- Hg3ZnS2Se2 (Cm): DFT-LDA volume 25 Å³ per atom